First-principles data

formula; case; theory; remark; result
a Si vacancy near the interface of SiO2 on Si(001) (model 3); 2.1 Å into the Si from interface 1, at a site bonded to 4 Si; HSE06 hybrid DFT; "one site in one model; the defect moves or rebonds away from this site; its rebonding leaves an atom further out short of a bond; this method missed its lab check"; Fermi contact coupling of 29Si at the atom carrying the most spin, charge state +1 -507.7 MHz
near-interface Ge vacancy in SiO2/Si0.5Ge0.5(001) (Si0.5Ge0.5 pseudomorphic to Si); 6.2 Å into the Si0.5Ge0.5 from interface 2, at a site bonded to 2 Ge + 2 Si; HSE06 hybrid DFT; "one site in one model; this method missed its lab check"; Fermi contact coupling of 29Si at the atom carrying the most spin, charge state -3 -472.1 MHz